Computed values

DFT (LDA) predicts that ZrTiMoCo in #99 has a net moment of 0.0 μB/atom.

r2SCAN+rVV10 gives Co5Ni in #65 (+0.8% uniaxial strain along [100]) a net moment of 1.7 μB/atom.

DFT-r2SCAN predicts that D019 Fe3Ga (-2% biaxial strain in the (0001) plane) has a net moment of 1.8 μB/atom.

MN15 predicts that beta-manganese pyrovanadate (-2.4% biaxial strain in the (001) plane) has a net moment of 0.9 μB/atom.

DFT-HSE06 gives La4Ni3PtO10 in P-1 (-3% biaxial strain in the (001) plane) a net moment of 0.2 μB/atom.

DFT-PBEsol gives Ti2Mn2Co2GaAl in #115 a net moment of 0.2 μB/atom.

MS0 predicts that Fe3Ni in #123 has a net moment of 2.3 μB/atom.

DFT-HSE06 predicts that Co4NiSi5 in #83 has a net moment of 0.3 μB/atom.

DFT (LDA) predicts that Fe5Sn in #164 has a net moment of 1.8 μB/atom.

DFT (LDA) gives FeWS2Se2 in #12 a net moment of 0.4 μB/atom.

DFT-HSE06 gives Heusler FeCo2In a net moment of 1.7 μB/atom.

DFT-r2SCAN gives Fe3Ni5 in #123 a net moment of 1.5 μB/atom.

DFT-PBEsol gives Rb2CuCrCl6 in #164 (spins 120° spiral) a net moment of 0.0 μB/atom.

DFT-PBEsol predicts that Fe3CoPd4 in #123 has a net moment of 1.5 μB/atom.

MS-B86bl predicts that Co2Cu3In5 in P3m1 has a net moment of 0.3 μB/atom.

DFT-r2SCAN predicts that Sc2MnNi3 in #65 has a net moment of 0.7 μB/atom.

MVS predicts that FeIr2Zn in P4/mmm has a net moment of 0.0 μB/atom.

DFT-PBEsol predicts that α-Fe2O3 in R-3c (+2.25% shear strain between [11-20] and [0001]) has a net moment of 0.4 μB/atom. As measured, unstrained Fe2O3 (α (hematite), R-3c) has a saturation moment per atom of 0.002 μB (in a saturating field, along perpendicular to [111], weak ferromagnetic moment of canted antiferromagnet).

DFT-r2SCAN predicts that Co4Ni3 in #139 has a net moment of 1.4 μB/atom.

DFT-r2SCAN predicts that ScBi3Ru2O9 in #12 (at 5 GPa) has a net moment of 0.1 μB/atom.

DFT-r2SCAN predicts that U3Si2B2 in #139 has a net moment of 0.4 μB/atom.

DFT-HSE06 gives L12 CrPt3 a net moment of 0.8 μB/atom. As measured, it has a saturation moment per atom of 0.545 μB (Cu3Au type, 0 K, ordered state).

DFT-PBEsol predicts that hexagonal tricobalt nitride (-0.8% biaxial strain in the (10-10) plane) has a net moment of 0.6 μB/atom.

DFT-PBEsol predicts that Mn3NbIn8 in #156 (at 10 GPa) has a net moment of 0.9 μB/atom.

OFR2 predicts that CrTa2NbN4 in #160 has a net moment of 0.3 μB/atom.

DFT-r2SCAN gives rutile MoO2 in P42/mnm (-1.5% biaxial strain in the (110) plane) a net moment of 0.7 μB/atom.

LDA+SOC predicts that Y2CoPt3Si4 in #115 has a net moment of 0.1 μB/atom.

DFT-PBEsol predicts that Eu2STe in #123 (+3% uniaxial strain along [100], other dimensions held) has a net moment of 3.5 μB/atom.

DFT-r2SCAN gives CoPt7 in #139 (+0.8% biaxial strain in the (001) plane) a net moment of 0.5 μB/atom.

MS2 predicts that TaV2MoO6 in #146 (remark: doubtful: the cells may differ in a second way, such as a distortion that only some of them made, so their differences needn't come from the stated change) has a net moment of 0.5 μB/atom.

PBEsol+SOC gives SrCrF6 in #166 a net moment of 0.2 μB/atom.

rSCAN gives HfCr3N2 in #99 (remark: doubtful) a net moment of 0.5 μB/atom.